## Cd3ZnTe4 (I-42m), Te on Zn's site, in the growth that favours it most
r2SCAN+rVV10 with HSE06 band edges results
remark: further charges may be stable
E<sub>form</sub> at the VBM (q = +2): 0.95 eV
E<sub>form</sub> at the VBM (q = +1): 1.08 eV
E<sub>form</sub> at the VBM (q = 0): 1.57 eV
E<sub>form</sub> at the VBM (q = -1): 2.90 eV
E<sub>form</sub> at the VBM (q = -2): 4.14 eV

## tellurobismuthite (Bi<sub>2</sub>Te<sub>3</sub>), I<sub>Te</sub>, site 6c at 0 0 0.21, in the growth that favours it most
r2SCAN+rVV10 with HSE06 band edges results
remark: further charges may be stable
E<sub>form</sub> at the VBM (q = +1): -0.01 eV
E<sub>form</sub> at the VBM (q = 0): 0.84 eV

## BiGeTe<sub>3</sub> (P-31m, No. 162), O<sub>Te</sub>, in the growth that favours it most
r2SCAN+rVV10 with HSE06 band edges results
remark: further charges may be stable
E<sub>form</sub> at the VBM (q = 0): 1.54 eV
E<sub>form</sub> at the VBM (q = -2): 2.65 eV

## HoAl<sub>3</sub>(BO<sub>3</sub>)<sub>4</sub> (R32, No. 155), Be<sub>B</sub>, site 9e at 0.44 0 0.5, in the growth that favours it most
r2SCAN with HSE06 band edges results
remark: further charges may be stable
E<sub>form</sub> at the VBM (q = 0): 2.32 eV
E<sub>form</sub> at the VBM (q = -1): 4.10 eV